Calculated properties

compound & space group & system & functional & remark & result \\
\hline
cubic O$_{3}$SrTi & - & (100) slab & r²SCAN+rVV10 & - & surface energy 1.6 J/m2 \\
monoclinic LaMgO$_{6}$SrTa & P2$_{1}$, no. 4 & (100) slab & r²SCAN & - & ionization potential 6.4 eV \\
scheelite-type YAsO4 & I41/a & temperature: 300, grain: 20, mass of: Y, mass: 175.0 & Boltzmann equation in r²SCAN, with Y's mass set to 175 & - & mean lattice thermal conductivity at 300 K by the Boltzmann equation in r2SCAN, with one element's mass changed 8.86 W/(m K); lattice thermal conductivity in its best direction at 300 K by the Boltzmann equation in r2SCAN, with one element's mass changed 9.87 W/(m K); lattice thermal conductivity in its worst direction at 300 K by the Boltzmann equation in r2SCAN, with one element's mass changed 6.84 W/(m K); ratio of the best direction's lattice thermal conductivity to the worst's at 300 K by the Boltzmann equation in r2SCAN, with one element's mass changed 1.44; mean lattice thermal conductivity with one isotope of each element at 300 K by the Boltzmann equation in r2SCAN, with one element's mass changed 8.87 W/(m K); mean width of the phonons, as a share of their frequency, at 300 K by the Boltzmann equation in r2SCAN, with one element's mass changed 1.08 % \\
Na2MgGeO4 & Pc & - & DD-r²SCANH with spin-orbit coupling & - & excess of the least direct gap over the band gap by DD-r2SCANH 0.10 eV \\
rhombohedral AlMo$_{3}$Nb$_{3}$Sn & R3, no. 146 & (11$\bar{2}$3) slab & r²SCAN & - & surface energy 2.5 J/m2 \\
Er7FeI12 & R-3 & - & r²SCAN & 4f moments left out; the magnetic order is undecided & magnetic moment 0.0 μB/atom \\
cubic GeOs & P2$_{1}$3, no. 198 & - & HSE & - & calculated band gap 0.9 eV \\
cubic InNTi$_{3}$ & Pm$\bar{3}$m, no. 221 & - & GGA-PBEsol & - & magnetic moment 0.0 μB/atom \\